Computed values

| crystal | space group | system | method | remark | bulk modulus [GPa] | lab value |
|---|---|---|---|---|---|---|
| γ-Ge3N4 | Fd-3m | on the r2SCAN structure | AFQMC, under hydrostatic pressure | in a supercell of 14 atoms, carried to the infinite crystal by the RPA | 255 | bulk modulus = 295 GPa (γ, spinel, equation of state) |